Simulation summary

Crystal & Symmetry & Case & Theory & ΔH$_{f}$ [eV per atom] & measured \\
\hline
Lu2IrO6 & P312 & - & r²SCAN & -2.41 & - \\
Rh2O3(II)-type Al$_{2}$O$_{3}$ & - & - & PBE & -2.88 & Al2O3 (rhombohedral, R-3c): formation enthalpy -1675.7 kJ/mol, or -3.4735 eV/atom (298 K) \\
Mg$_{2}$NiF$_{6}$ & P$\bar{3}$1m, #162 & - & r2SCAN+U & -3.29 & - \\
γ-MoNi$_{3}$ & - & - & r²SCAN & -0.05 & - \\
LiV$_{2}$O$_{4}$ & Pmc2$_{1}$, #26 & - & r²SCAN & -2.62 & - \\
IF$_{3}$ & Pnma, #62 & - & r2SCAN+D4 & -1.43 & - \\
CoZnGa$_{2}$ & P2$_{1}$/c, #14 & - & PBE & -0.22 & - \\
MoHg$_{2}$P$_{2}$S$_{2}$ & P3m1, #156 & - & r2SCAN+rVV10 & -0.40 & - \\
NaBe$_{2}$BO$_{3}$F$_{2}$ & P6$_{3}$, #173 & - & r²SCAN & -2.92 & - \\
Rb2Tl8S5 & C2/m & - & r2SCAN+rVV10 & -0.57 & - \\
Li$_{3}$CuS$_{2}$ & Ibam, #72 & - & r²SCAN & -1.17 & - \\
CdMnS$_{2}$ & R3m, #160 & - & HSE06 & -0.98 & - \\
NaMoSe$_{2}$ & P$\bar{1}$, #2 & no spin & r²SCAN & -0.86 & - \\
La$_{2}$Hf$_{2}$Ta$_{2}$N$_{5}$ & R$\bar{3}$m, #166 & - & r²SCAN & -1.33 & - \\
FeNi$_{3}$Be$_{4}$ & Im$\bar{3}$m, #229 & - & r²SCAN & -0.32 & - \\
CaO$_{2}$H$_{2}$ & Pnma, #62 & - & PBE & -1.88 & CaO2H2 (portlandite, P-3m1): formation enthalpy -985.2 kJ/mol, or -2.042 eV/atom (298.15 K) \\